## rutile TiO₂ (P4₂/mnm, tetragonal)
vdW-DF results
remark: doubtful: it includes the strain energy of another functional's geometry
ΔHf: -3.28 eV atom⁻¹
observed: formation enthalpy = -944 kJ/mol (rutile, 298.15 K)

## BiSb₅Se₉, isolated sheet
PET-OMAD-S (machine-learned potential) results
ΔHf: -0.26 eV atom⁻¹

## Ge₂CO₂ (I4̄m2, tetragonal)
PBE+D3(BJ) results
ΔHf: -0.68 eV atom⁻¹

## Mo₃PtSSe₄Te₃ (Pm, monoclinic)
rev-vdW-DF2 results
ΔHf: -0.42 eV atom⁻¹

## ZrNb₃B₈ (P6/mmm, hexagonal)
PET-OMat-S (machine-learned potential) results
ΔHf: -0.77 eV atom⁻¹

## Al₂InB₃SbAs₅ (Cm, monoclinic)
WC results
remark: doubtful: it includes the strain energy of another functional's geometry
ΔHf: 0.07 eV atom⁻¹

## ordered Mo₀.₅W₀.₅Te₂ (C2/m, monoclinic), isolated sheet, 1-layer
PET-OMAD-S (machine-learned potential) results
remark: doubtful: it includes the strain energy of another functional's geometry
ΔHf: -0.12 eV atom⁻¹

## LuAsS₄ (I4₁/amd, tetragonal)
SevenNet-0 (machine-learned potential) results
ΔHf: -0.75 eV atom⁻¹